Calculated properties

Co$_4$MnHf$_5$ (space group P4/mmm, no. 123) by r²SCAN -> Hf–Mn nearest-neighbor distance 2.71 Å, Hf–Co nearest-neighbor distance 2.72 Å
NaMgNpBr6 (space group P-31c) by r²SCAN+rVV10 -> Mg–Br nearest-neighbor distance 2.68 Å, Np–Br nearest-neighbor distance 2.90 Å, Na–Br nearest-neighbor distance 2.97 Å